Calculated properties

According to r2SCAN+rVV10, Ce<sub>4</sub>PbS<sub>8</sub> [#12] has an electrons per atom (filled shells, Pb 6s) of 1.9, a band centre from the Fermi level (filled shells, Pb 6s) of -7.17 eV, an electrons per atom (filled shells, Pb 6p) of 1.4, an electrons per atom (filled shells, Ce 5d) of 1.9, an electrons per atom (filled shells, Ce 4f) of 1.1 and a band centre from the Fermi level (filled shells, Ce 4f) of -0.83 eV.
According to r2SCAN+rVV10, GdHICl [P63mc] has a sizes of spin moments (with spin-orbit coupling, Gd) of 6.84 μB.